RPBE//rev-vdW-DF2 run on bond-breaking step HCOOH* → HCOO* + hydrogen adatom on iridium (211) with a preadsorbed CH₂CHCH₂ density of 1.8 nm⁻², simulation cell of 1.09 nm² in the surface plane (remark: not checked against measurements) finished: reaction energy with each species adsorbed separately = -1.13 eV
LDA on r2SCAN+rVV10 geometries run on shorted Al₀.₇₅Y₀.₂₅N thin-film capacitor (wurtzite structure, (0001) orientation) with ZrB₂(0001) electrodes terminated by zirconium, 8-cation-layer monodomain film, minority cations ordered in zigzag chains, sharp interfaces, AlB₂-structure ZrB₂ electrodes strained to the film lattice (remark: not checked against measurements; the electrode is strained by up to 5.6%; carriers spilled into the film in r2SCAN+rVV10, so barriers and fields reflect a pinned band edge, not the interface) finished: out-of-plane electric field in the film (negative when opposite to the polarization) = 10.7 MV/cm